Simulation summary

solid Ga2(C2H7N2)2H4 (C2H7N2 has SMILES CN(C)[NH-]), molecular crystal, space group Cc, 2 formula units per primitive cell / rev-vdW-DF2 / density: 1.659 g/cm³ / lattice constant along the unique axis: 19.496 Å / lowest optical phonon wavenumber at Γ: 37 cm-1
P42/nmc tetragonal ZrO2 containing 6.25% silicon on the metal sites, in-plane cell vectors of the polar phase's (001) plane scaled by -1% biaxial strain, own orientation of lowest energy, one special quasi-random Zr30Si2O64 cell / r2SCAN+rVV10 (remark: the tetragonal cell is distorted, and is tetragonal only on average) / density: 5.943 g/cm³ / effective polar phonon frequency: 253 cm-1
NiAl (space group Pm-3m), randomly placed interstitial H atoms, 2.8 per 100 lattice sites / GGA-PBEsol / density: 6.03 g/cm³ / volume change from the perfect crystal with as many sites (uncertain by 0.5 points or more): 1.2 %
ZrO2:Sc (6.25 cat%) in the monoclinic P21/c phase with compensating V_O on 1.56% of sites, in-plane cell vectors of the polar phase's (001) plane scaled by -3% biaxial strain, own orientation of lowest energy, one special quasi-random Zr30Sc2O63 cell / r2SCAN+rVV10 / density: 5.923 g/cm³ / effective polar phonon frequency: 375 cm-1